DFT results

Formula & Symmetry & System & Theory & Remark & Energy of formation [eV per atom] & experimental value \\
\hline
PtAu$_{3}$ & R$\bar{3}$m & - & DFT-LDA & doubtful: it includes the strain energy of another functional's geometry & 0.04 & - \\
K$_{2}$LaO$_{6}$I & Fm$\bar{3}$m & - & GGA-PBEsol & - & -1.80 & - \\
Ti2CrCN2 & Immm & - & MACE-MPA-0 (machine-learned potential) & - & -1.13 & - \\
RuBiAs & P2$_{1}$/c & - & DFT-LDA & doubtful: it includes the strain energy of another functional's geometry & -0.11 & - \\
WMo$_{2}$O$_{8}$ & P$\bar{3}$m1 & sheet, 1 layer thick & rev-vdW-DF2 & - & -2.02 & - \\
RbICl & Cmcm & - & r2SCAN+rVV10 & - & -1.51 & - \\
CsKMg$_{2}$SbAs & Imm2 & - & AM05 & - & -0.58 & - \\
Pd9Sn2Bi & P4/mmm & - & MS2 & doubtful: it includes the strain energy of another functional's geometry & -0.47 & - \\
YSi$_{2}$TaO$_{8}$ & I$\bar{4}$m2 & - & DFT-LDA & doubtful: it includes the strain energy of another functional's geometry & -3.32 & - \\
Sn$_{6}$As$_{2}$PSe$_{6}$ & C2/m & - & rev-vdW-DF2 & - & -0.24 & - \\
MgAu$_{2}$AgAl$_{2}$ & P$\bar{3}$m1 & - & GGA-PBEsol & - & -0.41 & - \\
Rb$_{3}$Li$_{3}$Zn$_{2}$CdS$_{6}$ & F222 & - & r²SCAN & - & -1.31 & - \\
MgCdZn2Te4 & R3m & - & PET-OMat-S (machine-learned potential) & - & -0.56 & - \\
Ag2Pt2AlGa & Pm & - & revTPSS & doubtful: it includes the strain energy of another functional's geometry & -0.42 & - \\
BaBi$_{3}$ & Pm$\bar{3}$m & - & r2SCAN+SOC & doubtful: it includes the strain energy of another functional's geometry & -0.55 & - \\
CsTlTeSe$_{2}$ & C2/m & - & MACE-MPA-0+D3(BJ) (machine-learned potential) & - & -0.54 & - \\
MgHgZn$_{6}$S$_{4}$Te$_{4}$ & Pm & - & r²SCAN & doubtful: it includes the strain energy of another functional's geometry & -0.67 & - \\
AuAsTe & Cm & - & GGA-PBEsol & - & -0.03 & - \\
AuBi$_{2}$Sb & R$\bar{3}$m & - & SevenNet-l3i5 (machine-learned potential) & - & -0.02 & - \\
Mg$_{2}$C$_{3}$ & Pnnm & - & HSE & - & 0.12 & formation enthalpy 79.5 kJ/mol (298 K) \\
Ag$_{3}$SF$_{2}$ & Immm & - & r2SCAN+SOC & doubtful: it includes the strain energy of another functional's geometry & -0.85 & - \\
Na$_{2}$ThAs$_{2}$ & P$\bar{3}$m1 & - & MACE-MPA-0 (machine-learned potential) & - & -0.82 & - \\
Sc$_{7}$Hf$_{2}$ & P$\bar{3}$1m & - & PET-OMAD-S (machine-learned potential) & - & 0.05 & - \\
CoMg$_{8}$ & P$\bar{6}$2m & - & r²SCAN & - & 0.11 & - \\
PdAu$_{4}$Ag$_{4}$ & I4/mmm & - & PET-MAD-S 1.6 (machine-learned potential) & - & -0.07 & - \\
RhPt$_{3}$ & R$\bar{3}$m & - & GGA-PBEsol & - & 0.00 & - \\
SrLaPt$_{2}$As$_{2}$ & P$\bar{3}$m1 & - & GGA-PBEsol & - & -1.17 & - \\
Cd$_{2}$Hg$_{8}$S$_{5}$Se$_{5}$ & Cm & - & DFT-LDA & doubtful: it includes the strain energy of another functional's geometry & -0.27 & - \\
TiTa$_{4}$W$_{5}$ & P4/mmm & - & SG4 & doubtful: it includes the strain energy of another functional's geometry & -0.05 & - \\
Ni$_{3}$In$_{2}$ & P6$_{3}$/mmc & - & GGA-PBEsol & - & -0.17 & - \\
La$_{3}$IrSn$_{3}$Ge$_{2}$ & P$\bar{6}$2m & - & PET-OMat-S (machine-learned potential) & - & -0.73 & - \\
NiCu$_{4}$Al$_{5}$ & P4/mmm & - & DFT-LDA & doubtful: it includes the strain energy of another functional's geometry & -0.30 & - \\